Simulation summary

At the HSE06 on r2SCAN geometries level, an O atom (bonded to 2 In and 2 Zn; 2.63 Å from the defect) at an O vacancy holding two H (charge 0; as two H on metals; the missing O was bonded to 2 In and 1 Zn; nearest metals Zn at 2.0 Å, In at 2.1 Å, Zn at 2.9 Å, In at 3.1 Å and Zn at 3.4 Å) in non-crystalline In–Ga–Zn oxide with [In]:[Ga]:[Zn] = 2:1:2 (remark: such values missed their lab check; a learned potential made the glass; includes a lasting rearrangement of the glass) shows a ¹⁷O quadrupolar coupling constant C_Q of 1.53 MHz.